Calculated properties

DFT (LDA) predicts that BaGe2O5 (P-1) has a hole mass (harmonic mean over directions) of 2.470 m_e.
HSE06@PBE gives Ge2NI (Pmn2_1) a calculated smallest direct gap of 1.433 eV.